YPo (space group Fm-3m), (001) surface, 15.6 Å film by GGA-PBEsol → work function 3.3 eV
Zr3MoC2N2 (space group Cm), (010) surface, 8.0 Å film by rev-vdW-DF2 → work function 3.5 eV